{"formula": "a shorted capacitor of tetragonal (P4mm) KNbO3 (001) between SrO-ended SrRuO3(001) electrodes", "case": "17 cation planes thick, ending in NbO2, cubic perovskite SrRuO3 strained to fit the film, abrupt single-domain model, at the interface that the polarization points away from", "xc": "r²SCAN+rVV10", "remark": "not checked against measurements", "number of contacts per unit area between film Nb and electrode O atoms [per nm²]": 6.3, "shortest contact distance between film Nb and electrode O atoms [Å]": 2.00, "average Nb–O contact length (Nb in the film, O in the electrode) [Å]": 2.00, "number of contacts per unit area between film O and electrode Sr atoms [per nm²]": 25.4, "shortest contact distance between film O and electrode Sr atoms [Å]": 2.84, "average O–Sr contact length (O in the film, Sr in the electrode) [Å]": 2.84}